Calculated properties

According to RPBE at r2SCAN's lattice, a vacancy of C next to interstitial H in 4H-SiC in P63mc (4H polytype, charge -1, C1 symmetry) has a ⟨d(H–Si)⟩ (defect H, 2 neighbors, 96-site cell) of 1.622 Å.